DFT results

At the DFT (r2SCAN) level, Al₂C₂Cr₃Ta (space group P3m1, No. 156) shows a lattice constant a of 2.904 Å and a unit cell dimension c of 12.94 Å.